Calculated properties

| crystal | space group | method | remark | magnetic moment per atom [μ_B/atom] |
|---|---|---|---|---|
| PdTeBr | C2/m, No. 12 | r²SCAN+rVV10 | - | 0.00 |
| Sc₂Sb | P4/nmm, No. 129 | GGA-PBE | - | 0.11 |
| GdHgCd₂ | Cmcm, No. 63 | r²SCAN | - | 0.00 |
| MgH2P2O5 | C2 | GGA-PBE | - | 0.00 |
| ScTa₃C₄ | Pm3̄m, No. 221 | LDA | - | 0.00 |
| YbMnB₄ | P6/mmm, No. 191 | r²SCAN | - | 0.45 |
| NbI3 | P63/mcm | r²SCAN | the magnetic order is undecided | 0.00 |
| Ag₄SrCu₂O₈ | I4/mmm, No. 139 | r²SCAN | the magnetic order is undecided | 0.06 |
| Mn₃Fe₅As₄ | P4mm, No. 99 | r²SCAN | - | 0.82 |
| BaMgCdAs2 | I-4m2 | r²SCAN | - | 0.00 |
| NbGa₅ | I4/mmm, No. 139 | GGA-PBE | - | 0.00 |
| In2CrTe3S | Pmmn | r²SCAN | - | 0.00 |